Calculated properties

According to PBEsol on r2SCAN+rVV10 geometries, an unsupported (111) nanosheet comprising 5 cationic layers of orthorhombic Pbcn-ZrO2 (indexed on a 5.0 × 5.6 × 5.2 Å cell, with 2 × (O replaced by NH) on each face per 48 Å² cell) (remark: not checked against measurements; the Pbcn crystal isn't quite a minimum; the bare film is only metastable; it may have no barrier to the lower form; only metastable) has a reaction energy ΔE per replacement of O with NH on the pristine film, consuming NH3 and releasing H2O (negative if favourable) of 1.135 eV.